Computed values

CaScCuSe3 (P21/m) by r2SCAN -> mean atomic volume 22.1 Å^3/atom